Relaxed structures from a DFT study of randomly placed In atoms on Ru sites in Ru (P63/mmc); 12.0 per 100 lattice sites

They can include metastable forms, forms that only their symmetry keeps from distorting, and reference structures, such as a clean host or a free molecule. Many lattices were held, and may come from another functional. Learned potentials proposed many of the starting structures, and made any amorphous part.

A periodic cell (23 In and 169 Ru atoms), relaxed in PBEsol with the lattice free:
192
Lattice="5.4565 -9.4372 -8.7026 10.8979 0.004 8.6887 -5.4542 -9.4254 8.6911" pbc="T T T"
In 6.755 -8.688 -5.546
Ru 5.378 -11.083 -5.444
Ru 4.005 -8.672 -5.43
Ru 6.789 -10.338 -3.351
Ru 2.75 -12.574 -3.281
Ru 5.429 -12.606 -3.321
Ru 9.458 -10.268 -3.345
Ru 4.107 -10.221 -3.271
In 8.167 -7.873 -3.325
Ru 2.714 -7.83 -3.271
Ru 5.337 -7.814 -3.295
Ru 4.09 -5.499 -3.231
Ru 1.418 -13.456 -1.164
Ru 6.744 -13.397 -1.221
Ru 2.758 -11.056 -1.19
Ru 5.407 -11.133 -1.208
Ru 8.085 -11.061 -1.194
Ru 3.948 -8.632 -1.178
Ru 2.732 -15.725 -1.125
Ru 4.074 -13.368 -1.146
In 10.81 -11.042 -1.061
In 6.717 -8.69 -1.089
Ru 1.383 -8.538 -1.103
Ru 2.757 -6.316 -1.124
Ru 5.409 -6.224 -1.1
In 1.359 -3.929 -1.106
Ru 4.133 -3.927 -1.135
Ru 9.482 -8.566 -1.04
In 12.266 -8.566 -0.984
Ru 8.201 -6.24 -0.963
Ru -0.025 -17.285 1.002
Ru 2.763 -17.279 0.954
Ru 1.396 -15.009 1.031
Ru 6.735 -14.946 1.029
Ru 5.408 -12.659 1.04
Ru 2.749 -12.65 0.995
In 4.082 -10.25 1.013
Ru 2.65 -7.774 1.024
Ru 5.448 -7.79 1.041
Ru 4.041 -5.476 0.985
Ru 6.817 -5.48 0.975
Ru 5.409 -3.131 0.976
Ru 1.378 -0.851 0.963
Ru 4.086 -14.943 1.054
In 11.001 -12.747 1.099
In 8.133 -12.561 1.08
Ru 15.021 -10.208 1.088
Ru 1.337 -10.147 1.148
Ru 9.465 -10.047 1.103
Ru 0.003 -7.864 1.075
Ru 1.36 -5.525 1.137
Ru 9.555 -5.47 1.129
Ru -0.037 -3.127 1.147
Ru 2.744 -3.128 1.122
In 0.021 -12.615 1.152
Ru 6.832 -10.181 1.157
Ru 12.354 -10.203 1.162
Ru 8.192 -7.811 1.199
Ru 10.839 -7.842 1.211
Ru 13.667 -7.832 1.18
Ru 4.161 -18.098 3.131
Ru 2.702 -15.668 3.103
Ru 4.01 -13.311 3.104
Ru 5.335 -1.542 3.134
Ru 5.485 -15.772 3.163
Ru -0.021 -15.632 3.242
Ru 8.121 -15.633 3.161
Ru 2.61 -11.106 3.228
Ru 5.525 -11.036 3.198
Ru 13.714 -11.026 3.243
Ru 1.354 -3.928 3.207
Ru 3.965 -3.895 3.238
Ru 9.628 -3.915 3.245
Ru 2.739 -1.641 3.219
Ru -1.385 -13.394 3.337
Ru 6.806 -13.409 3.26
Ru 9.522 -13.378 3.318
Ru -0.028 -10.959 3.335
In 10.877 -10.943 3.281
Ru 6.874 -8.67 3.275
Ru -1.351 -8.627 3.28
Ru 1.274 -8.645 3.267
In 4.021 -8.611 3.252
Ru 9.494 -8.541 3.312
Ru 12.299 -8.546 3.282
Ru -0.006 -6.303 3.257
Ru 8.282 -6.28 3.298
Ru 10.885 -6.269 3.261
Ru 13.669 -6.292 3.264
Ru 2.592 -6.23 3.262
In 5.482 -6.24 3.252
Ru -1.369 -3.928 3.283
In 6.874 -3.81 3.256
Ru 1.406 -13.406 3.353
Ru 12.356 -13.447 3.351
Ru 8.09 -10.966 3.355
In 8.221 -17.297 5.319
Ru 12.275 -5.529 5.335
Ru 10.907 -3.107 5.334
In 6.817 -0.939 5.307
Ru 5.464 -17.35 5.41
Ru 12.359 -14.982 5.426
In 4.082 -14.909 5.388
In 9.609 -14.912 5.447
Ru -2.697 -12.553 5.363
Ru 0.014 -12.574 5.409
Ru 10.977 -12.583 5.438
Ru 8.241 -12.489 5.433
Ru -1.356 -10.207 5.426
In 4.054 -10.226 5.446
Ru 12.333 -10.178 5.399
Ru 9.472 -10.124 5.439
Ru -2.725 -7.876 5.418
Ru -0.018 -7.863 5.404
Ru 10.91 -7.855 5.445
Ru -1.375 -5.523 5.424
Ru 1.307 -5.523 5.393
Ru 3.996 -5.497 5.376
Ru 9.593 -5.46 5.442
Ru 2.687 -3.158 5.402
Ru 5.35 -3.246 5.418
Ru 1.274 -14.894 5.453
Ru 6.849 -14.932 5.467
Ru 2.625 -12.583 5.485
In 5.537 -12.553 5.477
Ru 1.287 -10.215 5.454
Ru 6.899 -10.15 5.477
Ru 2.641 -7.807 5.506
Ru 5.536 -7.836 5.517
Ru 8.18 -7.835 5.464
Ru 6.927 -5.525 5.502
Ru 8.308 -3.202 5.509
Ru -2.69 -10.948 7.54
Ru 1.312 -8.67 7.533
Ru 2.6 -6.248 7.516
Ru 3.945 -3.965 7.499
Ru 6.913 -3.911 7.521
Ru 9.616 -18.091 7.621
Ru 9.484 -13.364 7.644
Ru 1.345 -13.325 7.622
Ru -0.032 -10.994 7.586
In 10.895 -10.931 7.572
Ru -1.366 -8.662 7.575
Ru 4.09 -8.654 7.589
Ru 6.886 -8.684 7.642
Ru -4.093 -8.649 7.628
Ru 9.524 -8.553 7.636
Ru -0.015 -6.313 7.585
Ru 8.267 -6.295 7.625
Ru 10.859 -6.334 7.603
In 5.438 -6.244 7.644
Ru 9.498 -3.926 7.648
Ru 8.282 -1.601 7.649
Ru 10.883 -1.521 7.606
Ru 10.918 -15.73 7.662
Ru 5.449 -15.615 7.68
Ru 8.185 -15.636 7.746
Ru 6.87 -13.373 7.732
Ru 4.075 -13.339 7.742
Ru 2.705 -10.981 7.669
Ru 8.102 -10.997 7.666
Ru 5.515 -10.963 7.758
Ru 2.74 -12.541 9.713
Ru -1.405 -10.217 9.721
Ru 4.134 -10.249 9.746
In 2.735 -7.891 9.747
Ru -0.061 -7.848 9.695
Ru 9.531 -14.977 9.803
Ru 6.831 -14.934 9.834
Ru 5.49 -12.567 9.801
Ru 8.145 -12.553 9.83
Ru 1.312 -10.284 9.761
Ru 6.849 -10.206 9.837
Ru 8.196 -7.854 9.803
Ru 4.07 -5.553 9.846
Ru 9.557 -5.488 9.796
Ru 8.266 -3.141 9.79
Ru 9.5 -10.157 9.863
Ru 5.568 -7.88 9.85
Ru 6.938 -5.591 9.86
Ru 2.841 -10.912 11.826
Ru 1.258 -8.651 11.834
Ru 5.467 -10.989 11.927
Ru 8.188 -10.992 11.947
Ru 4.21 -8.704 11.915
Ru 5.495 -6.305 11.876
Ru 6.825 -13.337 11.964
Ru 6.854 -8.648 11.966
Ru 8.189 -6.296 11.97
Ru 4.207 -10.266 14.112
Ru 6.812 -10.215 14.122
Ru 5.582 -7.905 14.125

A periodic cell (23 In and 169 Ru atoms), relaxed in PBEsol with the lattice free:
192
Lattice="-8.1664 9.4274 -4.3314 -2.7329 4.7277 13.0457 10.9102 9.4458 -0.0009" pbc="T T T"
In -2.694 10.99 -3.293
Ru -4.068 13.432 -3.281
Ru -1.281 13.387 -3.326
Ru 2.728 15.699 -3.291
Ru 0.032 15.754 -3.339
Ru 1.415 18.007 -3.298
Ru -6.836 8.603 -3.204
Ru -5.466 11.041 -3.218
Ru -5.387 7.841 -1.252
Ru -4.028 5.49 -1.212
Ru -2.769 7.841 -1.198
Ru 0.066 7.851 -1.155
Ru -4.074 10.116 -1.181
Ru -6.836 10.233 -1.239
Ru -1.261 10.244 -1.158
Ru 0.074 12.518 -1.164
Ru -5.408 12.649 -1.191
Ru -2.76 12.61 -1.171
Ru 4.046 14.919 -1.195
Ru 2.669 17.226 -1.185
Ru 2.729 7.857 -1.068
Ru 1.361 10.239 -1.079
Ru 4.009 10.185 -1.079
Ru 2.751 12.578 -1.093
Ru 8.113 12.581 -1.077
Ru 5.485 12.662 -1.06
Ru 1.425 14.906 -1.127
In -1.351 15.022 -1.12
Ru 0.05 17.38 -1.097
Ru -1.329 5.545 -1.032
Ru -1.311 3.948 0.975
Ru 0.085 6.222 0.982
Ru -2.74 6.251 0.994
Ru 5.455 6.351 0.971
In -6.874 8.602 0.957
In -5.457 11.056 0.97
Ru -6.816 13.367 1.037
Ru -4.072 13.504 1.028
Ru 2.614 15.617 1.035
In 5.447 15.641 1.044
Ru 0.059 1.614 1.098
Ru 1.364 3.942 1.055
Ru 2.743 6.314 1.058
Ru 6.83 8.547 1.078
Ru -4.104 8.578 1.078
In -1.296 8.584 1.07
Ru 4.063 8.57 1.082
Ru 1.475 8.677 1.067
Ru -8.199 11.043 1.112
In -2.701 11.016 1.065
Ru 0.118 10.987 1.091
Ru 2.641 11.03 1.117
In 5.393 10.98 1.091
In 8.257 10.971 1.128
Ru 4.015 13.338 1.089
In -1.294 13.426 1.143
Ru 1.439 13.351 1.073
Ru 6.865 13.397 1.108
Ru -1.367 18 1.109
Ru 1.309 18.035 1.085
Ru -2.77 15.828 1.165
Ru 0.06 15.798 1.183
Ru 1.462 5.496 3.142
In -1.393 5.514 3.201
Ru 4.028 5.542 3.235
Ru -2.823 7.893 3.208
Ru 0.122 7.896 3.22
Ru 5.42 7.956 3.237
Ru 0.037 3.097 3.277
Ru -5.472 7.817 3.312
Ru 2.756 7.863 3.273
Ru -4.016 10.205 3.311
Ru 1.339 10.203 3.28
Ru 4.064 10.189 3.349
Ru 6.768 10.175 3.339
Ru 9.644 10.17 3.284
Ru -1.336 10.316 3.345
Ru -8.252 12.647 3.257
Ru 2.726 12.576 3.302
Ru 5.471 12.613 3.343
Ru 8.124 12.597 3.266
In -5.384 12.718 3.332
Ru 4.091 14.834 3.333
Ru 1.305 14.855 3.277
Ru -4.022 15.046 3.293
In 2.637 17.175 3.348
Ru -2.718 17.34 3.312
Ru -0.075 17.318 3.332
Ru -4.165 5.47 3.359
In -6.826 10.244 3.4
Ru -2.659 12.629 3.402
Ru 0.032 12.56 3.363
Ru -1.351 15.005 3.385
Ru 1.308 19.681 3.367
In -1.33 8.695 5.436
Ru 1.463 8.712 5.447
Ru 2.718 10.989 5.368
Ru -9.523 13.348 5.396
Ru 1.343 13.365 5.393
Ru 4.1 13.369 5.385
Ru 5.388 15.644 5.433
Ru -0.005 20.445 5.447
Ru -1.359 3.933 5.482
Ru -2.809 6.215 5.519
In 0.101 6.272 5.48
Ru 2.831 6.315 5.452
In -4.195 8.659 5.518
Ru 4.116 8.669 5.454
Ru 5.37 11.024 5.452
In 8.148 11.019 5.462
Ru -2.721 11.149 5.474
Ru 0.044 11.084 5.485
Ru -1.35 13.398 5.456
Ru 6.764 13.426 5.483
Ru -5.39 15.696 5.48
Ru -2.711 15.773 5.47
Ru 0.007 15.762 5.456
Ru -3.995 18.108 5.478
Ru -1.372 18.073 5.496
Ru -8.215 11.02 5.572
Ru -5.469 11.102 5.594
Ru -6.851 13.367 5.559
Ru -4.022 13.414 5.574
Ru 2.716 15.67 5.58
Ru 1.325 18.123 5.56
Ru 3.983 18.085 5.584
Ru 2.774 7.876 7.544
Ru -6.816 10.234 7.627
Ru 1.321 10.235 7.554
Ru 4.121 10.196 7.646
Ru -8.166 12.527 7.643
Ru -5.442 12.633 7.631
Ru -2.679 12.618 7.643
Ru -0.052 12.601 7.612
In 2.725 12.602 7.629
Ru 5.512 12.574 7.625
Ru -6.78 14.95 7.563
Ru -4.034 14.967 7.57
Ru -1.349 14.963 7.614
Ru 1.272 14.978 7.566
Ru 4.14 14.955 7.585
Ru 6.78 14.956 7.633
Ru -5.395 17.333 7.62
Ru -2.701 17.308 7.635
Ru -0.021 17.287 7.633
Ru 2.698 17.295 7.595
Ru -1.342 19.658 7.601
Ru 1.347 19.686 7.643
Ru -0.021 21.943 7.621
Ru -1.382 5.483 7.691
Ru 1.403 5.587 7.712
Ru -5.546 7.792 7.676
Ru -2.714 7.821 7.681
Ru 0.016 7.901 7.676
Ru 6.786 10.217 7.714
Ru -4.058 10.332 7.659
Ru -1.377 10.263 7.682
Ru 8.169 12.608 7.706
Ru -2.755 6.228 9.729
Ru -0.004 6.277 9.713
Ru -5.49 11.071 9.745
Ru -6.829 13.324 9.717
In -4.102 8.673 9.807
Ru -1.343 8.688 9.781
In 1.405 8.685 9.79
Ru -8.179 10.978 9.765
Ru 5.433 11.03 9.788
Ru -2.666 11.094 9.789
Ru -0.036 11.093 9.781
Ru -4.046 13.304 9.81
Ru -1.339 13.381 9.784
Ru 6.818 13.381 9.787
Ru -2.636 15.737 9.771
In 2.698 15.705 9.808
Ru 5.477 15.672 9.814
Ru -0.073 15.752 9.8
Ru -1.349 18.073 9.78
Ru 1.321 18.133 9.753
Ru 4.049 18.134 9.769
Ru 2.779 11.054 9.87
Ru 1.302 13.306 9.883
Ru 4.159 13.299 9.886
In -1.354 5.496 11.942
Ru -1.342 10.225 11.906
Ru 2.728 12.623 11.946
Ru 4.145 14.903 11.924
Ru 6.811 14.928 11.901
Ru -2.694 7.918 11.985
Ru 0.015 7.944 12.017
Ru 4.107 10.241 11.965
Ru 1.337 10.266 12.018
Ru 5.482 12.589 11.952

A periodic cell (23 In and 169 Ru atoms), relaxed in PBEsol with the lattice free:
192
Lattice="1.3619 -2.3616 13.0467 -12.2442 -7.0743 0.0005 6.8079 -11.7999 -4.3471" pbc="T T T"
Ru -5.362 -17.319 -3.398
Ru -4.041 -14.919 -3.359
Ru 4.088 -10.175 -3.416
Ru -2.707 -17.318 -3.25
Ru -1.369 -15.038 -3.256
Ru 1.379 -15.049 -3.262
Ru 2.782 -12.603 -3.272
Ru 5.49 -12.633 -3.276
In 0.037 -12.647 -3.219
Ru 4.09 -13.491 -1.19
Ru -5.491 -10.992 -1.176
In 5.509 -10.986 -1.157
Ru -4.104 -8.586 -1.163
Ru -3.973 -18.134 -1.102
Ru -2.626 -15.757 -1.084
Ru -0.005 -15.755 -1.108
In -5.353 -15.647 -1.086
Ru -6.836 -13.351 -1.082
Ru -4.025 -13.29 -1.136
Ru -2.701 -11.087 -1.074
In 2.687 -11.019 -1.072
Ru 4.036 -8.57 -1.074
Ru -2.726 -6.281 -1.068
Ru 1.368 -3.938 -1.073
Ru 1.345 -13.488 -1.002
Ru -1.406 -13.39 -1.028
Ru -8.152 -10.969 -1.008
Ru -0.046 -10.972 -0.981
Ru -6.806 -8.647 -1.049
Ru 1.348 -8.601 -0.97
Ru 2.679 -6.305 -1.013
Ru 0.014 -6.216 -0.98
Ru -1.424 -8.618 -0.944
Ru 1.371 -15.034 1.026
Ru -0.037 -12.568 0.987
Ru -0.041 -7.809 1.041
Ru -4.144 -5.528 0.995
Ru -1.341 -5.5 1.032
Ru -2.724 -17.292 1.102
Ru -1.35 -14.931 1.081
Ru -8.239 -12.552 1.072
In -5.487 -12.631 1.12
Ru -2.643 -12.649 1.127
Ru 2.708 -12.611 1.093
In 5.426 -12.586 1.112
Ru 1.316 -10.264 1.129
Ru -9.504 -10.202 1.079
Ru -6.871 -10.168 1.107
In -4.071 -10.167 1.067
Ru -1.316 -10.221 1.112
Ru -8.151 -7.872 1.074
Ru 2.776 -7.853 1.061
Ru -10.86 -7.837 1.074
Ru -5.515 -7.797 1.102
Ru -2.701 -7.815 1.066
Ru -6.799 -5.532 1.077
Ru 1.373 -5.51 1.098
Ru -2.753 -3.204 1.12
Ru 0.031 -3.143 1.069
Ru -5.379 -17.258 1.189
Ru -6.838 -15.009 1.174
Ru -4.007 -14.989 1.186
Ru 4.068 -10.12 1.207
Ru 1.412 -3.943 3.139
Ru 0.094 -1.602 3.118
Ru -4.071 -18.124 3.179
Ru -1.331 -18.116 3.156
Ru -0.058 -15.825 3.162
Ru 2.683 -15.802 3.227
Ru -2.699 -15.713 3.196
In 1.315 -13.343 3.198
Ru -8.149 -11.005 3.24
Ru -1.379 -8.708 3.239
In -2.745 -6.245 3.234
Ru 2.746 -6.209 3.241
Ru -4.122 -3.927 3.222
Ru -1.338 -3.89 3.191
Ru -5.423 -15.69 3.27
Ru -4.048 -13.375 3.321
Ru -1.422 -13.377 3.281
Ru 4.072 -13.316 3.345
Ru -2.718 -11.017 3.313
Ru -0.087 -10.978 3.253
Ru 2.778 -10.995 3.262
Ru 5.472 -10.993 3.34
Ru -6.803 -8.66 3.27
Ru -4.169 -8.654 3.282
Ru -9.525 -8.639 3.273
In 1.388 -8.613 3.252
Ru 4.145 -8.632 3.285
Ru -8.168 -6.3 3.256
Ru -5.536 -6.313 3.288
Ru 0.052 -6.216 3.268
Ru -6.838 -13.387 3.363
Ru 6.879 -13.277 3.371
Ru -5.477 -10.958 3.383
Ru -1.409 -14.953 5.347
Ru -2.847 -3.219 5.338
Ru 0.03 -17.409 5.421
Ru -5.466 -17.285 5.413
In -2.71 -17.333 5.413
Ru -6.787 -14.976 5.385
In 1.309 -14.986 5.449
Ru 4.045 -14.918 5.44
Ru -5.405 -12.572 5.351
Ru -2.744 -12.578 5.396
Ru 2.79 -12.557 5.428
Ru 5.468 -12.588 5.444
Ru -8.215 -12.535 5.352
Ru -0.04 -12.479 5.401
Ru -4.114 -10.275 5.442
Ru -1.341 -10.277 5.429
Ru -9.413 -10.204 5.436
Ru 1.315 -10.232 5.416
Ru 4.131 -10.215 5.351
Ru -8.159 -7.899 5.416
Ru -5.518 -7.863 5.443
Ru -10.792 -7.812 5.409
Ru 0.042 -7.831 5.445
Ru 1.417 -5.574 5.432
Ru -6.815 -5.526 5.401
Ru -1.326 -5.531 5.438
In 0.132 -3.172 5.38
Ru -4.07 -19.711 5.465
Ru -4.101 -14.878 5.467
Ru -6.809 -10.225 5.473
In -2.731 -7.925 5.502
Ru 2.77 -7.816 5.518
Ru -4.171 -5.469 5.482
Ru -5.381 -15.79 7.525
Ru -0.06 -10.943 7.534
Ru 1.324 -8.569 7.524
Ru 0.064 -6.334 7.532
Ru 0.022 -15.886 7.617
Ru -2.758 -15.75 7.65
Ru 2.695 -15.831 7.624
Ru -4.098 -13.371 7.639
In -1.38 -13.417 7.574
Ru 1.436 -13.373 7.577
Ru 4.111 -13.362 7.604
In -6.812 -13.291 7.561
Ru 6.861 -13.324 7.61
In 2.765 -10.972 7.572
Ru 5.527 -10.996 7.574
Ru -8.186 -10.91 7.625
Ru -5.411 -10.933 7.632
Ru -2.756 -10.924 7.596
Ru -9.536 -8.661 7.597
Ru -6.806 -8.665 7.603
Ru 4.087 -8.626 7.568
Ru -5.475 -6.299 7.604
Ru -2.824 -6.315 7.612
Ru 2.673 -6.279 7.636
In -1.377 -3.885 7.597
Ru -4.091 -18.076 7.66
Ru -1.303 -18.143 7.673
Ru -4.136 -8.693 7.699
Ru -1.319 -8.643 7.733
Ru 1.477 -3.951 7.676
Ru -5.431 -17.388 9.735
In -6.785 -14.962 9.81
Ru -1.414 -15.027 9.82
Ru -4.011 -14.945 9.791
Ru 2.784 -12.582 9.77
In -0.038 -12.525 9.832
Ru 4.144 -10.279 9.848
Ru -9.489 -10.216 9.82
Ru -6.798 -10.233 9.805
Ru -4.108 -10.236 9.806
Ru -1.448 -10.163 9.805
Ru -8.127 -7.936 9.789
Ru -5.464 -7.879 9.816
Ru -2.772 -7.944 9.777
Ru 0.014 -7.86 9.814
Ru 2.716 -7.77 9.778
Ru -4.152 -5.591 9.78
In -1.359 -5.62 9.784
Ru 1.435 -5.494 9.81
Ru 0.088 -3.076 9.784
Ru -2.788 -12.564 9.853
Ru -8.217 -12.507 9.867
Ru -5.414 -12.522 9.852
In 1.364 -10.118 9.863
Ru -9.492 -8.668 11.925
Ru -8.157 -10.978 11.999
Ru -6.808 -8.68 11.96
Ru -4.096 -8.679 11.959
Ru -2.79 -6.377 12.004
Ru -5.457 -6.31 11.952
Ru 0.069 -6.32 12.048
Ru 1.465 -3.95 11.961
In -1.332 -3.922 11.96
